DFT results

Task: estimate the GGA-PBEsol result for a MgAu2AgAl2(11-20) slab (P-3m1) (9.0 Å thick film).
Answer: work function 4.58 eV

Q: What does HSE06 hybrid DFT give for a neutral missing Cr atom (v_Cr) in Ta2CrFe3 (R-3m) (periodic cell with 24 atoms)?
A: The density of states within about 0.4 eV of the Fermi level is 0.431 states/eV per atom, the spin polarisation near the Fermi level is 21.28 %, the net spin moment of the cell is 31.55 μB and the largest spin moment on one atom is 2.976 μB.

Task: estimate the PET-OMat-S (machine-learned potential) result for Tl at the In position (Tl_In) in InGa2AlP4 (P3m1) (1 of 4 replaced).
Answer: substitution energy 1.00 eV

Task: estimate the GGA-PBEsol result for Cd at the Ga position (Cd_Ga) (site 1 of 2) in In3Ga2Al3As8 (Cm) (1 of 6 replaced).
Answer: computed widest gap near the Fermi level 0.208 eV and computed gap between filled and empty levels 0.000 eV